HSE06 gives In on Hf's site near the interface of amorphous HfO2 on amorphous InGa3Zn2O8 (5.7 Å into the amorphous HfO2 from interface 2, at a site bonded to 7 O) (remark: one site in one model; shallow levels aren't counted; includes a wider rearrangement of the stack) a stable charge state q at EF = EV (amorphous InGa3Zn2O8) of 1 e and a q(EF = E_CBM), a-InGa3Zn2O8 of -1 e.